Computed values

r2SCAN predicts that NaSr₄O₄F in No. 87 has a donor level depth EC − ED (hydrogenic model) of 44.01 meV, an effective donor Bohr radius aD of 11.5 Å and an ε_static (point-charge screening) of 14.2.